Calculated properties

1. diffusion of subsurface F toward the stepped Ir(211) surface, the most weakly bound atom of an adsorbed layer of 5.5 F atoms/nm² (4 per cell), with the others left on the surface, from its most stable site up to 2.15 Å deep to that on the surface: rev-vdW-DF2 (remark: not checked against measurements; a host atom moved far off its site; metastable, as a structure with a displaced host atom lies lower; the saddle leads to a state with a displaced host atom) zero-point-exclusive overall barrier height 0.10 eV, barrier zero-point correction ΔZPE -0.01 eV, attempt frequency at 300 °C 5.1e+12 s⁻¹
2. gaseous ZrCl3(OAc), name: (acetato)trichlorozirconium: G0W0@ωB97X-D3(BJ)//ωB97X-D3(BJ) (remark: not checked against measurements) E_B of occupied level 1 (numbered from the HOMO, degenerate levels grouped) 11.6 eV, E_B of occupied level 2 (numbered from the HOMO, degenerate levels grouped) 12.0 eV, E_B of occupied level 3 (numbered from the HOMO, degenerate levels grouped) 12.1 eV, E_B of occupied level 4 (numbered from the HOMO, degenerate levels grouped) 12.3 eV, E_B of occupied level 5 (numbered from the HOMO, degenerate levels grouped) 12.4 eV, E_B of occupied level 6 (numbered from the HOMO, degenerate levels grouped) 12.8 eV
3. Mg segregated to the Rh(111)/Ru(0001) coherent interface, one solute atom per 0.75 nm², matched at 1:1 surface cells, rotated by 0°, Ru strained by -0.6% and -0.6%: DFT (PBEsol) (remark: the same calculation in r2SCAN missed its lab check; an idealized interface, with no sites tried inside the Ru; the conductor would break within itself first) Rice-Wang embrittlement energy per solute atom, signed negative for embrittlers and positive for cohesion enhancers, solute ending up on the Ru fracture surface -0.15 eV
4. freestanding HfO2 membrane with (010) faces and 6 cation layers, derived from the polar oIII polymorph (Pca2_1), polar axis c, 2×1 cell, bare, doped with 2 Gd for Hf and 1 O vacancy per 53 Å² cell, dopants in the outermost cation layer at the face with the higher vacuum level before doping: one-shot HSE06 on r2SCAN+rVV10 orbitals and geometries (remark: not checked against measurements) energy of solution of bixbyite Gd2O3 with formation of monoclinic HfO2 -0.099 eV per Gd
5. MoOBr(ad) → MoBr(ad) + O(ad) on β-Mo2N(001) (Mo/N-terminated): optB88-vdW//rev-vdW-DF2 (remark: the same calculation in rev-vdW-DF2 missed its lab check) activation energy (E_a) relative to the adsorbed reactant state 1.67 eV
6. Hf–O bond cleavage by H3PO4 in the hafnium silicate cluster model Hf(OSiH3)2(OH)-OSiH3 in aqueous solution, 3 further explicit waters, etchant at 1 mol/L, a path on which the metal first binds the new group: LC-ωPBE-D3(BJ)/SMD//B3LYP-D4 (remark: this method missed its lab check; the metal has fewer neighbors than in many solids, so may react far more easily than its film; the metal may hold too few waters; ωB97M-V's barriers on metals are below measured ones; forms with a further bridge, which can be much lower, were left out) activation free energy at 25 °C (largest rise from the reactants or any earlier minimum) 59.2 kJ/mol, log10 of the reaction rate per bond in 1/s from the Eyring equation at 25 °C with 1 M etchant 2.4
7. hexagonal boron nitride, antisite boron on the nitrogen sublattice, at the measured lattice, charge -1, spin 1/2, about C3v symmetry, nucleus: N with 3 B at 1.44 to 1.45 Å, 3.27 Å from the atom with the most spin, mean of 3 alike: r2SCAN on HSE06 geometries C_Q(¹⁴N) -0.12 MHz, atomic spin population (Voronoi partitioning) 0.020 electrons
8. GaP in F-43m, interstitial Ni at the P core of the Lomer edge dislocation, Burgers vector 1/2⟨110⟩, line along ⟨110⟩, glide plane (001), core structure: 5/7 ring, one defect per 15.4 Å of line: r2SCAN meta-GGA (remark: this method missed its lab check in Si; the crystal between the cell's cores is strongly sheared) dislocation binding energy for a Fermi level 0.34 eV above the valence band maximum, positive if attractive 0.60 eV, dislocation binding energy for a Fermi level 1.14 eV above the valence band maximum, positive if attractive 0.94 eV
9. tetragonal (P42/nmc) HfO2 with Y on 6.25% of the cation sites and compensating vacancies on 1.56% of the O sites, clamped to the polar phase's (001) plane at +3% biaxial strain, in its own lowest orientation, one quasi-random Hf30Y2O63 cell: HSE06 on r2SCAN+rVV10 geometries (remark: not checked against measurements; the tetragonal cell is distorted, and is tetragonal only on average) highest occupied state relative to that of the polar Pca2_1 film (anion alignment) -0.08 eV, conduction band edge relative to that of the polar Pca21 film, with levels aligned at the anions 1.06 eV
10. ferroelectric orthorhombic (Pca2_1) Hf0.5Zr0.5O2(111) sandwiched between short-circuited Pt(111) electrodes, 6 cation planes thick, ordered alloy, fcc Pt strained to fit the film, abrupt single-domain model, polarization counted from cubic fluorite, with 1 O added for each outermost cation at its top interface, polarized toward the top interface, at the interface that the polarization points away from: r2SCAN+rVV10 (remark: not checked against measurements; an electrode reconstructed) areal number density of film O to electrode Pt contacts 6.6 per nm², shortest O(film)–Pt(electrode) distance 1.99 Å, mean contact distance between the film's oxygen and the electrode's platinum atoms 2.07 Å, areal number density of film Hf to electrode Pt contacts 13.3 per nm², shortest Hf(film)–Pt(electrode) distance 3.07 Å, mean contact distance between the film's hafnium and the electrode's platinum atoms 3.44 Å
11. AlN(0001), with OH on three in four of the top Al atoms and H2O on the rest, after adsorbing 1.0 HCl per nm², removal of one surface atom as NH3(g), 1.00 nm² cell: RPBE//r2SCAN+rVV10 (remark: not checked against measurements; a rebuilt layer, which a real surface needn't reach; an upper bound; the polar slab has an unscreened field; the starting surface has a lower form) E_removal (easiest site found, any ligands from the surface) 0.50 eV
12. HF2⁻-mediated scission of the Si–Sb bond in Si(OH)3–SbH2 in water (Si:Sb cluster model), 3 further explicit waters, etchant at 1 mol/L, associative path: LC-ωPBE-D3(BJ)/SMD//B3LYP-D4 (remark: this method missed its lab check; the change with temperature is unreliable) log10 of the reaction rate per bond in 1/s from the Eyring equation at 80 °C with 1 M etchant 2.6
13. 4H-silicon carbide in P63mc, No. 186, defect pair of carbon-site sulfur and silicon-site phosphorus, 4H polytype, charge +1, on the Si site with 4 C at 1.88 to 1.89 Å and the C site with 4 Si at 1.88 to 1.90 Å, atom: C with 1 P at 1.81 Å and 3 Si at 1.89 to 1.91 Å, 1.8 Å from the defect: PBEsol ΔSCF on r2SCAN geometries (remark: such values missed their lab check) ΔE_B(C 1s) relative to the same site in the perfect lattice 0.82 eV, C 1s core-level binding energy shift relative to the average over C sites in the perfect crystal 0.79 eV
14. Zn_Si near the a-SiO2/a-InGaZnO4 interface, 5.3 Å into the amorphous SiO2 from interface 1, at a site bonded to 4 O: HSE06 hybrid DFT (remark: one site in one model) spin-only total magnetic moment of the supercell, charge state -1 1 μ_B, shortest bond length of the Zn atom, to O, charge state -1 1.830 Å, atomic charge of Zn in the intrinsic atomic orbital basis, charge state -1 1.59 e, largest atomic Hirshfeld spin population, on O, charge state -1 0.43 μ_B
15. reaction CH3OH* + O* → CH3O* + OH* on Ru(10-15) precovered with 8.9 O per nm², 1.35 nm² cell: r2SCAN+rVV10//rev-vdW-DF2 (remark: the same calculation in rev-vdW-DF2 missed its lab check on clean surfaces' barriers; the layer rearranges into a higher form than its reference, and a lower one may exist; the search may have missed a lower arrangement of the layer; a lower minimum lies just before the saddle) ΔE‡ from the separately adsorbed reactants 0.05 eV
16. zinc-blende GaAs in F-43m, B on Ga's site next to interstitial H, charge 0, spin 1/2, about C3v symmetry, nucleus: Ga with 4 As at 2.44 to 2.46 Å, 5.95 Å from the atom with the most spin, mean of 3 alike: HSE06 hybrid DFT atomic spin population (Voronoi partitioning) 0.013 electrons, s-projected spin magnetization within the atom's PAW sphere 0.003 electrons, atomic p spin population ρ_p (PAW sphere) 0.008 electrons, d-orbital spin population in the atom's PAW sphere 0.001 electrons
17. interstitial H near the interface of amorphous La2O3 on amorphous SiO2, 5.5 Å into the amorphous La2O3 from interface 1, bonded to 1 La + 1 O at charge +2, bonded to 4 La at charge -1: r2SCAN meta-GGA (remark: one site in one model; a metastable level in HSE06; the glass itself may hold the carrier; includes a wider rearrangement of the stack; the H stays a proton, with its electrons on the stack's own atoms; not converged with the cell's size; its depth differs with its charge; the same calculation in HSE06 missed its lab check) ε(+1/0) − E_VBM, a-La2O3 3.69 eV
18. amorphous HfO2 on monolayer WS2, O atom (bonded to 2 Hf at 1.96 Å with an angle of 138°; 3.0 Å from the defect's centre; 1.7 Å into the amorphous HfO2 from the interface) at an O dangling bond (backed by one Hf) with F in place of the O (charge 0; 1.5 Å into the amorphous HfO2 from the interface) in a stack: PBEsol ΔSCF on HSE06+D3(BJ) geometries (remark: atoms' shifts narrowly missed their lab check; one small model of the interface) O 1s core-level shift relative to the same atom in the defect-free structure -0.23 eV, contribution of initial-state effects to the oxygen 1s XPS shift compared with the same atom without the defect -0.25 eV, O 1s ΔBE, final-state part (with defect minus without, same atom) 0.02 eV
19. TiN(100) (clean surface), surface Ti atom (bonded to 5 N, and to I of the adsorbate; 0.1 Å below the adsorbate-free surface's top heavy atom) beside intact adsorbed HI, coverage 0.86 per nm²: r2SCAN+rVV10 (remark: at best metastable, as a reacted form is lower) shortest Ti-N bond distance 2.01 Å, distance from Ti to its farthest bonded N neighbor 2.14 Å, bond length between surface Ti and adsorbate I 3.25 Å
20. OH/β-Si3N4(0001) with 6.0 nm⁻² Si–H and 6.0 nm⁻² NH, coverage 0.67 per nm², intact: r2SCAN+rVV10 (remark: at best metastable, as a reacted form is lower in r2SCAN+rVV10; a bond of the surface opens) Bader charge on the adsorbate (net, positive for electron loss) -1.06 e, adsorption-induced vacuum level shift 0.95 eV, absolute Hirshfeld spin moment of the adsorbate 0.26 μ_B
21. solid Pd(C7H5O2)2 (C7H5O2 has SMILES O=c1cccccc1[O-]), molecular crystal, space group P21/c, 4 formula units per primitive cell: PBE0-D4//rev-vdW-DF2 (remark: the same calculation in rev-vdW-DF2 missed its lab check on differences between like compounds) electronic sublimation energy (no vibrational corrections) 156.7 kJ/mol, molar enthalpy of sublimation at T = 298 K 151.9 kJ/mol, D4 dispersion contribution to the static sublimation energy 147.7 kJ/mol
22. hafnia in Pca21, No. 29, defect pair of hafnium-site tantalum and oxygen-site nitrogen, charge +2, at a 3-fold site of O, C1 symmetry, local vibrational mode: the only one: r2SCAN meta-GGA (remark: its lab check passed, but had no case like this; may lie within the host's longitudinal optical band) ν_harm 814 cm^-1, localised-mode wavenumber in the harmonic approximation for ¹⁵N rather than ¹⁴N on the defect's N site 803 cm^-1, harmonic wavenumber after ¹⁶O → ¹⁸O isotopic substitution of one oxygen atom 1.55 Å from the defect's nitrogen 800 cm^-1
23. O-vacancy defect near the interface between Al2O3 and GaN(0001), 4.8 Å into the amorphous Al2O3 from interface 1, the Ga face, (0001), of GaN against Al2O3, total charge +2, reaction: H in the O vacancy + H on a nearby anion → the vacancy + H2: HISS + transition-state theory with a kT/h prefactor (remark: one path at one site in one model; not checked against measurements) common logarithm of the forward rate coefficient in s⁻¹, with zero-point correction, at 125 °C -1.8, common logarithm of the forward rate coefficient in s⁻¹, with zero-point correction, at 400 °C 4.5, log10(k_rev/s⁻¹) with zero-point energy correction at 125 °C 8.1, log10(k_rev/s⁻¹) with zero-point energy correction at 400 °C 10.3
24. amorphous oxide of In and Zn in the atomic ratio 1:2, O atom (neighbours Zn at 1.93 Å (which has 4 O), Zn at 1.96 Å (4 O), In at 2.16 Å (6 O), Zn at 2.28 Å (5 O); 3.98 Å from the defect) at an O vacancy (charge 0; the missing O was bonded to 1 In and 3 Zn; nearest metals Zn at 1.5 Å, Zn at 1.7 Å, Zn at 1.8 Å, In at 2.8 Å and In at 2.9 Å), 1 eV broadening, energy scale calibrated to ZnO's measured peak: r2SCAN with a full core hole (remark: such values missed their lab check; a learned potential made the glass) oxygen K-edge XAS onset (0.25 Mb cross-section threshold) 531.85 eV, O K-edge absorption centroid position in the 528–548 eV window 538.41 eV, photon energy at the only peak of the oxygen K-edge X-ray absorption spectrum 534.6 eV